Compound, Theory, Remark, Activation barrier relative to the adsorbed reactant [eV]
CHCHCCHC* dissociation into CHCHCCH* and C* on Rh(100), rev-vdW-DF2, this method missed its lab check, 1.01